Computed values

At the derived from first-order quasi-harmonic phonons in HSE06 (with r2SCAN's k-mesh correction) level, BaGe3O17Si2Y4 in P21/m, No. 11 shows a mean linear CTE (300–1000 K) mismatch with 5 × 10⁻⁶/K (HSE06) of 0.3 ppm/K.
According to HSE06 hybrid DFT, ordered GeTe0.75Se0.25 in R3m, No. 160 has a calculated minimum direct band gap of 0.97 eV.
According to HSE06 with spin-orbit coupling where it matters, over all directions, rhombohedral AgBiSe2 in R-3m has an electron effective mass m* of 0.26 mₑ.
At the r2SCAN meta-GGA level, BeTe4Zn3 in P-43m, No. 215 shows a volume of 27 A^3/atom.
At the r2SCAN+rVV10 level, Ag3Au2 in I4/mmm, No. 139 shows a volume of 17 A^3/atom.
At the r2SCAN meta-GGA level, GeNb9O9Cl20F in Cm shows a heat of formation of -2.0 eV atom⁻¹.
At the HSE06 hybrid DFT level, Cs2Cu2GeSe4 in Ibam shows a calculated band gap of 2.2 eV.
At the r2SCAN meta-GGA level, GePaTc in P-62m, No. 189 shows a mass density of 11.70 g/cm^3, a signed distance to the hull of all other phases (positive above) of 87 meV atom⁻¹, a cohesive energy Ec of 5.99 eV atom⁻¹ and a total DOS at the Fermi energy of 0.69 per eV per atom.